formula & space group & case & theory & result \\
\hline
Zr$_{3}$PtC & Cmcm & - & r2SCAN & MFP below which phonons contribute 50% of κ$_{lat}$ at 300 K (r²SCAN, BTE) 49.4 nm; Γ$_{4ph}$/Γ$_{total}$ of heat-carrying phonons at 300 K (r2SCAN, BTE) 3.9 %; lattice thermal conductivity enhancement on isotopic purification at 300 K (r2SCAN) 3.63 % \\
Sc$_{3}$Te$_{2}$S$_{2}$ & R-3m & - & r2SCAN & shear modulus G 24 GPa; modulus of elasticity 58 GPa \\
Sc2Te3 & R-3c & temperature: 300 & Boltzmann equation in the hybrid HSE06 & HSE06-BTE ⟨κ$_{l}$⟩ at 300 K 3.87 W m-1 K-1; lowest principal lattice thermal conductivity (LTC) at 300 K from an HSE06 phonon BTE calculation 3.19 W m-1 K-1; κ$_{L}$ anisotropy (max/min) at 300 K from the HSE06 phonon BTE 1.65; mean phonon Γ/ω (HSE06, 300 K) 1.8 %; off-diagonal share of the lattice thermal conductivity at 300 K in an HSE06 BTE calculation 4.54 % \\
ZrNb$_{2}$C$_{2}$ (01-18) surface & R-3m & - & r2SCAN & surface energy γ 2.3 J/m^2 \\
Hf$_{3}$Cu$_{4}$Ga$_{4}$ (001) surface & Immm & - & r2SCAN & surface energy γ 2.0 J/m^2 \\
Nb$_{2}$CdC & P6$_{3}$/mmc & - & r2SCAN & r2SCAN square-wire resistivity ρ (w = 8 nm, T = 300 K, any SOC correction included) 68.8 μΩ-cm; electron Drude lifetime τ$_{D}$ at T = 300 K from r2SCAN, with spin–orbit correction if any 13.3 fs; phonon contribution to the resistivity at 77 K from Ziman's formula with the r2SCAN functional and any spin-orbit coupling (SOC) correction 6.68 μΩ-cm; Drude plasma energy at the r2SCAN level, with any correction for the spin-orbit interaction 2.70 eV; (1/ρ)(dρ/dT) of the phonon-limited resistivity at 300 K in r2SCAN with any SOC correction 0.387 % per K; resistivity anisotropy ρ$_{max}$/ρ$_{min}$ (r2SCAN, with any spin-orbit correction) 1.28 \\
NiGeS & Pca2$_{1}$ & - & r2SCAN & magnetization M 0.0 Bohr magnetons per atom \\
CuHg$_{2}$BSe$_{4}$ & I-42m & - & HSE06 & calculated smallest valence-to-conduction band separation at the same k-point 0.85 eV; calculated electronic band gap E$_{g}$ with SOC included 0.74 eV \\